Computed values

* V4W3 (space group I4/mmm), neutral vanadium antisite on the W site (8-fold site), 35 atoms per supercell: DFT-r2SCAN density of states within about 0.4 eV of the Fermi energy 1.052 states/eV per atom
* Ti2ZnN MAX phase: mBEEF density of states within about 0.4 eV of the Fermi energy 0.494 states/eV per atom
* Hf2TiGa2 (space group P4/mbm): DFT-r2SCAN density of states within about 0.4 eV of the Fermi energy 0.574 states/eV per atom, spin polarization near E_F 3.09 %, maximum spin magnetic moment on a single atom 1.189 Bohr magnetons
* Mn2PdPtTe8 (space group C2/m): DFT-PBEsol density of states within about 0.4 eV of the Fermi energy 0.566 states/eV per atom, spin polarization near E_F -27.25 %, maximum spin magnetic moment on a single atom 2.551 Bohr magnetons, energy relative to the composition-weighted average of MnPdTe4 and MnPtTe4 in their P2/m forms 0.772 meV atom⁻¹
* Au8Cu4Bi (space group C2/m), Ag-on-Au substitution (Ag_Au) (14-fold site), substituted fraction x = 1/16: DFT-HSE06 density of states within about 0.4 eV of the Fermi energy 0.280 states/eV per atom
* Sr2Pt6BSb (space group R-3m): BEEF-vdW density of states within about 0.4 eV of the Fermi energy 0.360 states/eV per atom
* L12 TiIr3, W-on-Ir substitution (W_Ir), 8.33% W doping: DFT-r2SCAN density of states within about 0.4 eV of the Fermi energy 0.612 states/eV per atom
* RuPt4Pd (space group P4/mmm), neutral Pt-on-Ru antisite, 54-atom cell: DFT-r2SCAN density of states within about 0.4 eV of the Fermi energy 1.276 states/eV per atom
* Mn3Ga4 (space group R-3m), neutral Mn vacancy (V_Mn) (14-fold site), 28 atoms per supercell: DFT-PBEsol density of states within about 0.4 eV of the Fermi energy 0.625 states/eV per atom, spin polarization near E_F -48.47 %, total magnetization of the cell 27.12 Bohr magnetons, maximum spin magnetic moment on a single atom 2.688 Bohr magnetons
* ordered Hf0.2Zr0.2Ti0.6N (space group I4mm): r2SCAN+SOC density of states within about 0.4 eV of the Fermi energy 0.410 states/eV per atom
* TiPdGe (space group P-62m): rev-vdW-DF2 density of states within about 0.4 eV of the Fermi energy 0.664 states/eV per atom
* Ca2RhPt3 (space group R-3m), neutral Rh vacancy, 24-atom cell: DFT-r2SCAN density of states within about 0.4 eV of the Fermi energy 0.514 states/eV per atom
* BaAg6P2 (space group P4/mmm), neutral P vacancy (V_P), 36 atoms per supercell: HISS density of states within about 0.4 eV of the Fermi energy 0.162 states/eV per atom
* La2Cr2CSi2 (space group I4/mmm), neutral La vacancy, 35-atom cell: DFT-PBEsol density of states within about 0.4 eV of the Fermi energy 0.827 states/eV per atom
* Ge3C (space group Imm2): TPSS density of states within about 0.4 eV of the Fermi energy 0.118 states/eV per atom, enthalpy of mixing ΔH_mix with respect to pure P63/mmc germanium and P63/mmc carbon 389.5 meV atom⁻¹
* MnSn2SbO8 (space group Cmmm): SCAN density of states within about 0.4 eV of the Fermi energy 0.061 states/eV per atom, spin polarization near E_F 99.96 %, maximum spin magnetic moment on a single atom 3.679 Bohr magnetons
* NbMoN2 (space group P-6m2), neutral Nb vacancy (V_Nb), 36 atoms per supercell: DFT-PBEsol density of states within about 0.4 eV of the Fermi energy 0.358 states/eV per atom
* Ba2AgIn2 (space group C2/m), Mg substituting for In (3-fold site), 1 in 12: DFT-PBEsol density of states within about 0.4 eV of the Fermi energy 0.620 states/eV per atom
* MnPd14Au (space group P4/mmm), Cu-on-Pd substitution (Cu_Pd) (site 3 of 5), substituted fraction x = 1/28: DFT-PBEsol density of states within about 0.4 eV of the Fermi energy 1.372 states/eV per atom, spin polarization near E_F 5.68 %, maximum spin magnetic moment on a single atom 3.978 Bohr magnetons
* Zr2Ir3In2 (space group R-3m), Pt-on-Ir substitution (Pt_Ir) (11-fold site), 16.7% Pt doping: HSEsol density of states within about 0.4 eV of the Fermi energy 0.229 states/eV per atom
* CoSn2 (space group I4/mcm), Sb substituting for Sn, 1 in 16: DFT-PBEsol density of states within about 0.4 eV of the Fermi energy 0.537 states/eV per atom
* Mn3FePt2Al6 (space group I4mm): BEEF-vdW density of states within about 0.4 eV of the Fermi energy 0.662 states/eV per atom, spin polarization near E_F -53.73 %, maximum spin magnetic moment on a single atom 1.756 Bohr magnetons
* Sc2ZrGa9 (space group P4/mmm), neutral Ga vacancy (V_Ga) (site 4 of 4), 24 atoms per supercell: DFT-HSE06 density of states within about 0.4 eV of the Fermi energy 0.287 states/eV per atom
* Ti3IrO (space group I4/mcm), neutral Ti vacancy (V_Ti) (14-fold site), 30 atoms per supercell: DFT-r2SCAN density of states within about 0.4 eV of the Fermi energy 0.675 states/eV per atom
* PtInF6 (space group P-1), neutral F vacancy (V_F) (site 1 of 3), 32 atoms per supercell: DFT-PBEsol (remark: doubtful: the average over energy may be far from the value at the Fermi level itself, and can even change the other way) density of states within about 0.4 eV of the Fermi energy 0.258 states/eV per atom
* MgSc2Sn (space group P4/mmm), Al-on-Sn substitution (Al_Sn), substituted fraction x = 1/8: DFT-r2SCAN density of states within about 0.4 eV of the Fermi energy 0.880 states/eV per atom
* MnPt2Ag (space group P4/mmm), neutral Pt antisite on the Ag site (Pt_Ag), 32 atoms per supercell: r2SCAN+rVV10 density of states within about 0.4 eV of the Fermi energy 0.483 states/eV per atom, total magnetization of the cell 0.000 Bohr magnetons, maximum spin magnetic moment on a single atom 4.087 Bohr magnetons
* Ti2Ir5Rh (space group I4/mmm): optPBE-vdW density of states within about 0.4 eV of the Fermi energy 0.809 states/eV per atom, energy relative to the composition-weighted average of TiIr3 and TiRh3 in their Pm-3m forms -2.782 meV atom⁻¹
* Ti6PdAu (space group Pm-3), Pt substituting for Pd, 1 in 4: DFT-r2SCAN density of states within about 0.4 eV of the Fermi energy 1.128 states/eV per atom
* TiMoN (space group P4/nmm), W substituting for Mo, 1 in 8: DFT-PBEsol density of states within about 0.4 eV of the Fermi energy 0.576 states/eV per atom
* Si6CGe5 (space group Pm): DFT-HSE06 density of states within about 0.4 eV of the Fermi energy 0.033 states/eV per atom
* MgCu5 (space group P6/mmm), Zn-on-Mg substitution (Zn_Mg), substituted fraction x = 1/6: DFT-PBEsol density of states within about 0.4 eV of the Fermi energy 0.336 states/eV per atom